DFT results

r²SCAN predicts that La8Sb2Se5S in Fmmm (close pair) has a density of states N(E) averaged over approximately EF ± 0.4 eV of 0.562 states/eV per atom and a binding energy Eb of the defect pair (negative for attraction) of -0.018 eV.

BEEF-vdW gives CaAu₂In₂ in P1̄ a density of states N(E) averaged over approximately EF ± 0.4 eV of 0.328 states/eV per atom.

r2SCAN+D3(BJ)-ATM+SOC gives TiNb7Al4C4 in P3m1 a density of states N(E) averaged over approximately EF ± 0.4 eV of 0.351 states/eV per atom.

GGA-PBEsol predicts that Cd substituting for Cu (next to 8 Al and 4 Pt) in Pt3Cu2Al3 in P4mm (1 in 8) has a density of states N(E) averaged over approximately EF ± 0.4 eV of 0.382 states/eV per atom.

vdW-DF2 gives BePbSb₂ in I4̄2d a density of states N(E) averaged over approximately EF ± 0.4 eV of 0.272 states/eV per atom.

r²SCAN gives a neutral Ir-site vacancy in IrRh₃Cu₃ in P6₃/m (28-atom supercell) a density of states N(E) averaged over approximately EF ± 0.4 eV of 1.020 states/eV per atom.

GGA-PBEsol gives a Te atom occupying a Sb lattice site in Ga₄NP₂Sb in Pmm2 (site fraction 1/4) a density of states N(E) averaged over approximately EF ± 0.4 eV of 0.149 states/eV per atom.

EV93 predicts that a neutral Zr-site vacancy in Hf₃Zr₃VBi₂ in P31m (27-atom supercell) (remark: doubtful: the average over energy may be far from the value at the Fermi level itself, and can even change the other way) has a density of states N(E) averaged over approximately EF ± 0.4 eV of 0.824 states/eV per atom.

HSE gives a Cd atom occupying a Sc lattice site in Sc₂C in P3̄m1 (site fraction 1/18) a density of states N(E) averaged over approximately EF ± 0.4 eV of 0.477 states/eV per atom.

GGA-PBEsol gives a neutral Si-site vacancy in W₂Si in I4/mcm (24-atom supercell) a density of states N(E) averaged over approximately EF ± 0.4 eV of 0.632 states/eV per atom.

SG4 predicts that Ta substituting for W in WAl5 in C2/c (1 in 6) has a density of states N(E) averaged over approximately EF ± 0.4 eV of 0.240 states/eV per atom.

GGA-PBEsol predicts that a Ti atom occupying an Y lattice site (17-fold site) in Y₃Ag₃Ga₈ in C2/m (site fraction 1/6) has a density of states N(E) averaged over approximately EF ± 0.4 eV of 0.370 states/eV per atom, a spin polarisation of the electronic states near the Fermi level of 8.52 %, a total magnetization of the cell of 0.798 Bohr magnetons and a largest on-site spin moment of 0.575 Bohr magnetons.

GGA-PBEsol gives a neutral Sr-site vacancy in SrMgPt₂Si₂ in P3̄m1 (54-atom supercell) a density of states N(E) averaged over approximately EF ± 0.4 eV of 0.411 states/eV per atom.

HSE predicts that Nb substituting for Pt in VPt3 in Pm-3m (1 in 24) (remark: doubtful: the cell isn't fully relaxed) has a density of states N(E) averaged over approximately EF ± 0.4 eV of 0.401 states/eV per atom, a spin polarisation of the electronic states near the Fermi level of 17.68 %, a total magnetization of the cell of 13.07 Bohr magnetons and a largest on-site spin moment of 1.915 Bohr magnetons.

GGA-PBEsol gives a neutral N interstitial in Ca3Pd2 in P4/mbm (30-atom cell) a density of states N(E) averaged over approximately EF ± 0.4 eV of 0.400 states/eV per atom.

OFR2 gives a W atom occupying a Mo lattice site in VMoO₅ in P4/n (site fraction 1/4) a density of states N(E) averaged over approximately EF ± 0.4 eV of 0.123 states/eV per atom, a spin polarisation of the electronic states near the Fermi level of 34.54 % and a largest on-site spin moment of 0.832 Bohr magnetons.

HSE gives V substituting for Cu in θ-Al2Cu in I4/mcm (6.25% V) a density of states N(E) averaged over approximately EF ± 0.4 eV of 0.315 states/eV per atom.

TM gives Pd₅Au₂Cu in I4/mmm a density of states N(E) averaged over approximately EF ± 0.4 eV of 1.073 states/eV per atom.

r²SCAN predicts that a neutral Ir antisite on the Zr site in Zr₄MoIr₃ in I4/mmm (32-atom supercell) has a density of states N(E) averaged over approximately EF ± 0.4 eV of 0.542 states/eV per atom.

r2SCAN+rVV10 predicts that a neutral W-site vacancy (site 2 of 2) in NbW₃S₆Se₂ in P6̄m2 (36-atom supercell) has a density of states N(E) averaged over approximately EF ± 0.4 eV of 0.264 states/eV per atom.

r²SCAN gives Ca2IrRhAl in Imm2 a density of states N(E) averaged over approximately EF ± 0.4 eV of 0.433 states/eV per atom, a shear modulus (VRH average) of 39.93 GPa, a polycrystalline Young's modulus (Hill) of 104.5 GPa, a Voigt-Reuss-Hill Poisson ratio ν_VRH of 0.308, a vL (polycrystal) of 4.689 km s⁻¹ and an aggregate shear-wave velocity VS of 2.469 km s⁻¹.

SG4 gives a neutral Ti vacancy (site 1 of 2) in Ti2NAs in R3m (28-atom cell) a density of states N(E) averaged over approximately EF ± 0.4 eV of 0.469 states/eV per atom.

GGA-PBEsol predicts that rock-salt HfN in Fm3̄m has a density of states N(E) averaged over approximately EF ± 0.4 eV of 0.305 states/eV per atom.

TM gives a neutral Si antisite on the Sn site in BaPdSnSi₂ in I4mm (25-atom supercell) a density of states N(E) averaged over approximately EF ± 0.4 eV of 0.358 states/eV per atom.

optB88-vdW gives In3Te4 in C2/m a density of states N(E) averaged over approximately EF ± 0.4 eV of 0.231 states/eV per atom.

r2SCAN+rVV10 predicts that Ca6CuPtAu in P312 has a density of states N(E) averaged over approximately EF ± 0.4 eV of 0.543 states/eV per atom.

LDA gives Li substituting for Mg in BaMgAl3 in I-4m2 (1 in 9) a density of states N(E) averaged over approximately EF ± 0.4 eV of 0.400 states/eV per atom.

SOGGA gives a neutral Ca antisite on the Pd site in CaPd₂O₄ in I4₁/a (28-atom supercell) a density of states N(E) averaged over approximately EF ± 0.4 eV of 0.796 states/eV per atom.

HSE predicts that MgScRhPt in P4̄2m has a density of states N(E) averaged over approximately EF ± 0.4 eV of 0.271 states/eV per atom.

optB86b-vdW predicts that a neutral Rh antisite on the W site in WRh₅ in P6̄2m (36-atom supercell) has a density of states N(E) averaged over approximately EF ± 0.4 eV of 1.129 states/eV per atom.

HSE gives a neutral Ga-site vacancy (3-fold site) in Sr₆Ga₅N in R3̄c (24-atom supercell) a density of states N(E) averaged over approximately EF ± 0.4 eV of 0.389 states/eV per atom.

r²SCAN gives a neutral Co-site vacancy in monoclinic Sr₂CoWO₆ (40-atom supercell) (remark: doubtful: the cell isn't fully relaxed) a density of states N(E) averaged over approximately EF ± 0.4 eV of 0.116 states/eV per atom, a spin polarisation of the electronic states near the Fermi level of -92.34 %, a total magnetization of the cell of 11 Bohr magnetons and a largest on-site spin moment of 3.010 Bohr magnetons.